First-principles data

We ran r²SCAN on Al4N3Sb [Cm, monoclinic] and found that its density is 3.799 g/cm³, its mean distance to the nearest neighbour is 1.969 Å, its lattice constant a is 11.63 Å, its lattice constant b is 3.210 Å, its lattice constant c is 6.469 Å and its β of the conventional cell is 100.4 °.
When Mg2PbSSe2 [P-3m1, trigonal] is calculated with HSEsol, the theoretical smallest direct gap is 2.113 eV.